{"formula": "TeSeO4", "sg": "P21", "xc": "a learned potential, harmonic, on a structure that the potential relaxed and DFT didn't", "lowest zone-center optical phonon frequency (MLIP, imaginary shown as negative) [cm⁻¹]": 49, "highest Γ-point phonon frequency without LO-TO splitting (machine-learning potential) [cm⁻¹]": 958, "phonon ω_min over cell-doubling q (ML potential, < 0 if imaginary) [cm⁻¹]": 19, "MLIP maximum phonon frequency [cm⁻¹]": 1326}
{"formula": "Ca2MgCd3", "sg": "P63/mmc", "xc": "a learned potential, harmonic, on a structure that the potential relaxed and DFT didn't", "lowest zone-center optical phonon frequency (MLIP, imaginary shown as negative) [cm⁻¹]": 54, "highest Γ-point phonon frequency without LO-TO splitting (machine-learning potential) [cm⁻¹]": 228, "phonon ω_min over cell-doubling q (ML potential, < 0 if imaginary) [cm⁻¹]": 35, "wavenumber of the largest imaginary mode from a machine-learned force field (written as negative, 0 if absent) [cm⁻¹]": 0, "MLIP maximum phonon frequency [cm⁻¹]": 228, "MLIP-predicted mean phonon wavenumber [cm⁻¹]": 117}
{"formula": "Ba3AsN", "sg": "P63/mmc", "case": "element: Ba", "xc": "PET-OMAD, harmonic (on a structure that the potential relaxed and DFT didn't)", "lowest zone-center optical phonon frequency (MLIP, imaginary shown as negative) [cm⁻¹]": -30, "highest Γ-point phonon frequency without LO-TO splitting (machine-learning potential) [cm⁻¹]": 477, "phonon ω_min over cell-doubling q (ML potential, < 0 if imaginary) [cm⁻¹]": -27, "wavenumber of the largest imaginary mode from a machine-learned force field (written as negative, 0 if absent) [cm⁻¹]": -30, "MLIP maximum phonon frequency [cm⁻¹]": 477}
{"formula": "Tl3SrCl5", "sg": "Cm", "xc": "PET-MAD, harmonic (on a structure that the potential relaxed and DFT didn't)", "lowest zone-center optical phonon frequency (MLIP, imaginary shown as negative) [cm⁻¹]": 21, "highest Γ-point phonon frequency without LO-TO splitting (machine-learning potential) [cm⁻¹]": 184, "phonon ω_min over cell-doubling q (ML potential, < 0 if imaginary) [cm⁻¹]": -5, "MLIP maximum phonon frequency [cm⁻¹]": 197}
{"formula": "GdMn2H6", "sg": "F-43m", "case": "element: H", "xc": "a learned potential, harmonic, on a structure that the potential relaxed and DFT didn't", "lowest zone-center optical phonon frequency (MLIP, imaginary shown as negative) [cm⁻¹]": -96, "highest Γ-point phonon frequency without LO-TO splitting (machine-learning potential) [cm⁻¹]": 1743, "phonon ω_min over cell-doubling q (ML potential, < 0 if imaginary) [cm⁻¹]": -111, "wavenumber of the largest imaginary mode from a machine-learned force field (written as negative, 0 if absent) [cm⁻¹]": -111, "MLIP maximum phonon frequency [cm⁻¹]": 1767}
{"formula": "SICl", "sg": "C2/c", "xc": "a learned potential, harmonic, on a structure that the potential relaxed and DFT didn't", "lowest zone-center optical phonon frequency (MLIP, imaginary shown as negative) [cm⁻¹]": -14, "highest Γ-point phonon frequency without LO-TO splitting (machine-learning potential) [cm⁻¹]": 536, "phonon ω_min over cell-doubling q (ML potential, < 0 if imaginary) [cm⁻¹]": -13, "wavenumber of the largest imaginary mode from a machine-learned force field (written as negative, 0 if absent) [cm⁻¹]": -14, "MLIP maximum phonon frequency [cm⁻¹]": 538}
{"formula": "Ca2VO3N", "sg": "I4mm", "xc": "a learned potential, harmonic, on a structure that the potential relaxed and DFT didn't", "lowest zone-center optical phonon frequency (MLIP, imaginary shown as negative) [cm⁻¹]": 26, "highest Γ-point phonon frequency without LO-TO splitting (machine-learning potential) [cm⁻¹]": 888, "phonon ω_min over cell-doubling q (ML potential, < 0 if imaginary) [cm⁻¹]": -151, "wavenumber of the largest imaginary mode from a machine-learned force field (written as negative, 0 if absent) [cm⁻¹]": -151, "MLIP maximum phonon frequency [cm⁻¹]": 939}
{"formula": "NaLiBeF4", "sg": "Pnma", "case": "element: Li", "xc": "a learned potential, harmonic, on a structure that the potential relaxed and DFT didn't", "lowest zone-center optical phonon frequency (MLIP, imaginary shown as negative) [cm⁻¹]": -129, "highest Γ-point phonon frequency without LO-TO splitting (machine-learning potential) [cm⁻¹]": 941, "phonon ω_min over cell-doubling q (ML potential, < 0 if imaginary) [cm⁻¹]": -135, "wavenumber of the largest imaginary mode from a machine-learned force field (written as negative, 0 if absent) [cm⁻¹]": -135, "MLIP maximum phonon frequency [cm⁻¹]": 949}
{"formula": "Te3O5F2", "sg": "P21", "xc": "a learned potential, harmonic, on a structure that the potential relaxed and DFT didn't", "lowest zone-center optical phonon frequency (MLIP, imaginary shown as negative) [cm⁻¹]": 39, "highest Γ-point phonon frequency without LO-TO splitting (machine-learning potential) [cm⁻¹]": 827, "phonon ω_min over cell-doubling q (ML potential, < 0 if imaginary) [cm⁻¹]": 16, "wavenumber of the largest imaginary mode from a machine-learned force field (written as negative, 0 if absent) [cm⁻¹]": 0, "MLIP maximum phonon frequency [cm⁻¹]": 873, "MLIP-predicted mean phonon wavenumber [cm⁻¹]": 323}
{"formula": "Bi2O2S", "sg": "P-3m1", "xc": "a learned potential, harmonic, on a structure that the potential relaxed and DFT didn't", "lowest zone-center optical phonon frequency (MLIP, imaginary shown as negative) [cm⁻¹]": 57, "highest Γ-point phonon frequency without LO-TO splitting (machine-learning potential) [cm⁻¹]": 385, "phonon ω_min over cell-doubling q (ML potential, < 0 if imaginary) [cm⁻¹]": 28, "wavenumber of the largest imaginary mode from a machine-learned force field (written as negative, 0 if absent) [cm⁻¹]": -129, "MLIP maximum phonon frequency [cm⁻¹]": 477}
{"formula": "lanthanum mononitride", "sg": "P63mc", "xc": "PET-OMat, harmonic, on a structure that the potential relaxed and DFT didn't", "lowest zone-center optical phonon frequency (MLIP, imaginary shown as negative) [cm⁻¹]": 91, "highest Γ-point phonon frequency without LO-TO splitting (machine-learning potential) [cm⁻¹]": 388, "phonon ω_min over cell-doubling q (ML potential, < 0 if imaginary) [cm⁻¹]": 64, "wavenumber of the largest imaginary mode from a machine-learned force field (written as negative, 0 if absent) [cm⁻¹]": 0, "MLIP maximum phonon frequency [cm⁻¹]": 528, "MLIP-predicted mean phonon wavenumber [cm⁻¹]": 234}
{"formula": "Ti2MoSnH2", "sg": "P42/mmc", "case": "element: H", "xc": "a learned potential, harmonic, on a structure that the potential relaxed and DFT didn't", "lowest zone-center optical phonon frequency (MLIP, imaginary shown as negative) [cm⁻¹]": 108, "highest Γ-point phonon frequency without LO-TO splitting (machine-learning potential) [cm⁻¹]": 1534, "phonon ω_min over cell-doubling q (ML potential, < 0 if imaginary) [cm⁻¹]": 77, "wavenumber of the largest imaginary mode from a machine-learned force field (written as negative, 0 if absent) [cm⁻¹]": 0, "MLIP maximum phonon frequency [cm⁻¹]": 1543, "MLIP-predicted mean phonon wavenumber [cm⁻¹]": 546}
{"formula": "sodium aluminum bromide", "sg": "I41/a", "case": "element: Na", "xc": "a learned potential, harmonic, on a structure that the potential relaxed and DFT didn't", "lowest zone-center optical phonon frequency (MLIP, imaginary shown as negative) [cm⁻¹]": 32, "highest Γ-point phonon frequency without LO-TO splitting (machine-learning potential) [cm⁻¹]": 404, "phonon ω_min over cell-doubling q (ML potential, < 0 if imaginary) [cm⁻¹]": 10, "MLIP maximum phonon frequency [cm⁻¹]": 438}
{"formula": "Cs2GaIBr6", "sg": "P-421c", "xc": "a learned potential, harmonic, on a structure that the potential relaxed and DFT didn't", "lowest zone-center optical phonon frequency (MLIP, imaginary shown as negative) [cm⁻¹]": -14, "highest Γ-point phonon frequency without LO-TO splitting (machine-learning potential) [cm⁻¹]": 304, "phonon ω_min over cell-doubling q (ML potential, < 0 if imaginary) [cm⁻¹]": -13, "wavenumber of the largest imaginary mode from a machine-learned force field (written as negative, 0 if absent) [cm⁻¹]": -14, "MLIP maximum phonon frequency [cm⁻¹]": 309}
{"formula": "Hg2Ta2O7", "sg": "Fd-3m", "xc": "a learned potential, harmonic, on a structure that the potential relaxed and DFT didn't", "lowest zone-center optical phonon frequency (MLIP, imaginary shown as negative) [cm⁻¹]": 36, "highest Γ-point phonon frequency without LO-TO splitting (machine-learning potential) [cm⁻¹]": 924, "phonon ω_min over cell-doubling q (ML potential, < 0 if imaginary) [cm⁻¹]": 37, "wavenumber of the largest imaginary mode from a machine-learned force field (written as negative, 0 if absent) [cm⁻¹]": 0, "MLIP maximum phonon frequency [cm⁻¹]": 929, "MLIP-predicted mean phonon wavenumber [cm⁻¹]": 309}
{"formula": "ZrRuAs", "sg": "P-62m", "xc": "a learned potential, harmonic, on a structure that the potential relaxed and DFT didn't", "lowest zone-center optical phonon frequency (MLIP, imaginary shown as negative) [cm⁻¹]": 49, "highest Γ-point phonon frequency without LO-TO splitting (machine-learning potential) [cm⁻¹]": 271, "phonon ω_min over cell-doubling q (ML potential, < 0 if imaginary) [cm⁻¹]": 67, "wavenumber of the largest imaginary mode from a machine-learned force field (written as negative, 0 if absent) [cm⁻¹]": 0, "MLIP maximum phonon frequency [cm⁻¹]": 294, "MLIP-predicted mean phonon wavenumber [cm⁻¹]": 180}
{"formula": "SnIr2Se2S", "sg": "Pm", "case": "element: Sn", "xc": "a learned potential, harmonic, on a structure that the potential relaxed and DFT didn't", "lowest zone-center optical phonon frequency (MLIP, imaginary shown as negative) [cm⁻¹]": 95, "highest Γ-point phonon frequency without LO-TO splitting (machine-learning potential) [cm⁻¹]": 401, "phonon ω_min over cell-doubling q (ML potential, < 0 if imaginary) [cm⁻¹]": 29, "wavenumber of the largest imaginary mode from a machine-learned force field (written as negative, 0 if absent) [cm⁻¹]": 0, "MLIP maximum phonon frequency [cm⁻¹]": 406, "MLIP-predicted mean phonon wavenumber [cm⁻¹]": 189}
{"formula": "Li4Sr3CaAs4", "sg": "P63/mmc", "xc": "a learned potential, harmonic, on a structure that the potential relaxed and DFT didn't", "lowest zone-center optical phonon frequency (MLIP, imaginary shown as negative) [cm⁻¹]": 25, "highest Γ-point phonon frequency without LO-TO splitting (machine-learning potential) [cm⁻¹]": 441, "phonon ω_min over cell-doubling q (ML potential, < 0 if imaginary) [cm⁻¹]": 49, "wavenumber of the largest imaginary mode from a machine-learned force field (written as negative, 0 if absent) [cm⁻¹]": 0, "MLIP maximum phonon frequency [cm⁻¹]": 446, "MLIP-predicted mean phonon wavenumber [cm⁻¹]": 199}
{"formula": "KSrAs", "sg": "P63/mmc", "case": "element: Sr", "xc": "a learned potential, harmonic, on a structure that the potential relaxed and DFT didn't", "lowest zone-center optical phonon frequency (MLIP, imaginary shown as negative) [cm⁻¹]": 89, "highest Γ-point phonon frequency without LO-TO splitting (machine-learning potential) [cm⁻¹]": 165, "phonon ω_min over cell-doubling q (ML potential, < 0 if imaginary) [cm⁻¹]": 31, "wavenumber of the largest imaginary mode from a machine-learned force field (written as negative, 0 if absent) [cm⁻¹]": 0, "MLIP maximum phonon frequency [cm⁻¹]": 185, "MLIP-predicted mean phonon wavenumber [cm⁻¹]": 113}
{"formula": "GdTi3H8", "sg": "Pm-3m", "case": "element: H", "xc": "a learned potential, harmonic, on a structure that the potential relaxed and DFT didn't", "lowest zone-center optical phonon frequency (MLIP, imaginary shown as negative) [cm⁻¹]": 166, "highest Γ-point phonon frequency without LO-TO splitting (machine-learning potential) [cm⁻¹]": 1295, "phonon ω_min over cell-doubling q (ML potential, < 0 if imaginary) [cm⁻¹]": 100, "wavenumber of the largest imaginary mode from a machine-learned force field (written as negative, 0 if absent) [cm⁻¹]": 0, "MLIP maximum phonon frequency [cm⁻¹]": 1310, "MLIP-predicted mean phonon wavenumber [cm⁻¹]": 857}
{"formula": "BaCaAu2", "sg": "Pmmn", "xc": "PET-OMAD, harmonic, on a structure that the potential relaxed and DFT didn't", "lowest zone-center optical phonon frequency (MLIP, imaginary shown as negative) [cm⁻¹]": 25, "highest Γ-point phonon frequency without LO-TO splitting (machine-learning potential) [cm⁻¹]": 174, "phonon ω_min over cell-doubling q (ML potential, < 0 if imaginary) [cm⁻¹]": 15, "wavenumber of the largest imaginary mode from a machine-learned force field (written as negative, 0 if absent) [cm⁻¹]": 0, "MLIP maximum phonon frequency [cm⁻¹]": 175, "MLIP-predicted mean phonon wavenumber [cm⁻¹]": 83}
{"formula": "Ca3TiNb2O10", "sg": "P21/m", "xc": "a learned potential, harmonic, on a structure that the potential relaxed and DFT didn't", "lowest zone-center optical phonon frequency (MLIP, imaginary shown as negative) [cm⁻¹]": -84, "highest Γ-point phonon frequency without LO-TO splitting (machine-learning potential) [cm⁻¹]": 901, "phonon ω_min over cell-doubling q (ML potential, < 0 if imaginary) [cm⁻¹]": -85, "wavenumber of the largest imaginary mode from a machine-learned force field (written as negative, 0 if absent) [cm⁻¹]": -85, "MLIP maximum phonon frequency [cm⁻¹]": 902}
{"formula": "V3IrB4", "sg": "I-4m2", "case": "element: Ir", "xc": "a learned potential, harmonic, on a structure that the potential relaxed and DFT didn't", "lowest zone-center optical phonon frequency (MLIP, imaginary shown as negative) [cm⁻¹]": 142, "highest Γ-point phonon frequency without LO-TO splitting (machine-learning potential) [cm⁻¹]": 882, "phonon ω_min over cell-doubling q (ML potential, < 0 if imaginary) [cm⁻¹]": -57, "wavenumber of the largest imaginary mode from a machine-learned force field (written as negative, 0 if absent) [cm⁻¹]": -57, "MLIP maximum phonon frequency [cm⁻¹]": 896}
{"formula": "NaSrP", "sg": "Pnma", "xc": "PET-MAD, harmonic (on a structure that the potential relaxed and DFT didn't)", "lowest zone-center optical phonon frequency (MLIP, imaginary shown as negative) [cm⁻¹]": 73, "highest Γ-point phonon frequency without LO-TO splitting (machine-learning potential) [cm⁻¹]": 246, "phonon ω_min over cell-doubling q (ML potential, < 0 if imaginary) [cm⁻¹]": 49, "wavenumber of the largest imaginary mode from a machine-learned force field (written as negative, 0 if absent) [cm⁻¹]": 0, "MLIP maximum phonon frequency [cm⁻¹]": 275, "MLIP-predicted mean phonon wavenumber [cm⁻¹]": 159}
{"formula": "TlPdPSe4", "sg": "P42/mnm", "case": "element: Tl", "xc": "a learned potential, harmonic, on a structure that the potential relaxed and DFT didn't", "lowest zone-center optical phonon frequency (MLIP, imaginary shown as negative) [cm⁻¹]": 18, "highest Γ-point phonon frequency without LO-TO splitting (machine-learning potential) [cm⁻¹]": 486, "phonon ω_min over cell-doubling q (ML potential, < 0 if imaginary) [cm⁻¹]": 11, "wavenumber of the largest imaginary mode from a machine-learned force field (written as negative, 0 if absent) [cm⁻¹]": 0, "MLIP maximum phonon frequency [cm⁻¹]": 486, "MLIP-predicted mean phonon wavenumber [cm⁻¹]": 164}
{"formula": "KNa2I3O9", "sg": "P3c1", "case": "element: K", "xc": "a learned potential, harmonic, on a structure that the potential relaxed and DFT didn't", "lowest zone-center optical phonon frequency (MLIP, imaginary shown as negative) [cm⁻¹]": 42, "highest Γ-point phonon frequency without LO-TO splitting (machine-learning potential) [cm⁻¹]": 817, "phonon ω_min over cell-doubling q (ML potential, < 0 if imaginary) [cm⁻¹]": 23, "wavenumber of the largest imaginary mode from a machine-learned force field (written as negative, 0 if absent) [cm⁻¹]": 0, "MLIP maximum phonon frequency [cm⁻¹]": 850, "MLIP-predicted mean phonon wavenumber [cm⁻¹]": 306}
{"formula": "NaCd3SbO6", "sg": "R-3c", "case": "element: Sb", "xc": "a learned potential, harmonic, on a structure that the potential relaxed and DFT didn't", "lowest zone-center optical phonon frequency (MLIP, imaginary shown as negative) [cm⁻¹]": -32, "highest Γ-point phonon frequency without LO-TO splitting (machine-learning potential) [cm⁻¹]": 711, "phonon ω_min over cell-doubling q (ML potential, < 0 if imaginary) [cm⁻¹]": 28, "wavenumber of the largest imaginary mode from a machine-learned force field (written as negative, 0 if absent) [cm⁻¹]": -32, "MLIP maximum phonon frequency [cm⁻¹]": 711}
{"formula": "CoBeH4", "sg": "Cmcm", "case": "element: H", "xc": "PET-OMat, harmonic, on a structure that the potential relaxed and DFT didn't", "lowest zone-center optical phonon frequency (MLIP, imaginary shown as negative) [cm⁻¹]": -122, "highest Γ-point phonon frequency without LO-TO splitting (machine-learning potential) [cm⁻¹]": 1857, "phonon ω_min over cell-doubling q (ML potential, < 0 if imaginary) [cm⁻¹]": -174, "wavenumber of the largest imaginary mode from a machine-learned force field (written as negative, 0 if absent) [cm⁻¹]": -174, "MLIP maximum phonon frequency [cm⁻¹]": 1898}
{"formula": "Ag2InGaSe4", "sg": "I-4", "case": "element: Ag", "xc": "a learned potential, harmonic, on a structure that the potential relaxed and DFT didn't", "lowest zone-center optical phonon frequency (MLIP, imaginary shown as negative) [cm⁻¹]": 23, "highest Γ-point phonon frequency without LO-TO splitting (machine-learning potential) [cm⁻¹]": 249, "phonon ω_min over cell-doubling q (ML potential, < 0 if imaginary) [cm⁻¹]": 23, "wavenumber of the largest imaginary mode from a machine-learned force field (written as negative, 0 if absent) [cm⁻¹]": 0, "MLIP maximum phonon frequency [cm⁻¹]": 268, "MLIP-predicted mean phonon wavenumber [cm⁻¹]": 137}
{"formula": "caesium metaarsenite", "sg": "Ama2", "xc": "a learned potential, harmonic, on a structure that the potential relaxed and DFT didn't", "lowest zone-center optical phonon frequency (MLIP, imaginary shown as negative) [cm⁻¹]": 37, "highest Γ-point phonon frequency without LO-TO splitting (machine-learning potential) [cm⁻¹]": 848, "phonon ω_min over cell-doubling q (ML potential, < 0 if imaginary) [cm⁻¹]": -8, "MLIP maximum phonon frequency [cm⁻¹]": 863}
{"formula": "CsRuHgAs", "sg": "P4/nmm", "xc": "a learned potential, harmonic, on a structure that the potential relaxed and DFT didn't", "lowest zone-center optical phonon frequency (MLIP, imaginary shown as negative) [cm⁻¹]": -21, "highest Γ-point phonon frequency without LO-TO splitting (machine-learning potential) [cm⁻¹]": 269, "phonon ω_min over cell-doubling q (ML potential, < 0 if imaginary) [cm⁻¹]": -21, "wavenumber of the largest imaginary mode from a machine-learned force field (written as negative, 0 if absent) [cm⁻¹]": -21, "MLIP maximum phonon frequency [cm⁻¹]": 278}
{"formula": "KBSe2", "sg": "C2/c", "case": "element: K", "xc": "a learned potential, harmonic, on a structure that the potential relaxed and DFT didn't", "lowest zone-center optical phonon frequency (MLIP, imaginary shown as negative) [cm⁻¹]": 9, "highest Γ-point phonon frequency without LO-TO splitting (machine-learning potential) [cm⁻¹]": 727, "phonon ω_min over cell-doubling q (ML potential, < 0 if imaginary) [cm⁻¹]": 27, "wavenumber of the largest imaginary mode from a machine-learned force field (written as negative, 0 if absent) [cm⁻¹]": 0, "MLIP maximum phonon frequency [cm⁻¹]": 735, "MLIP-predicted mean phonon wavenumber [cm⁻¹]": 239}